Q: What does DFT-r2SCAN give for K2Pb(OH)6 in R-3?
A: The rms displacement along one axis at 0 K (K) is 0.064 Å, the rms displacement along one axis at 0 K (Pb) is 0.034 Å, the rms displacement along one axis at 0 K (O) is 0.069 Å and the rms displacement along one axis at 0 K (H) is 0.132 Å.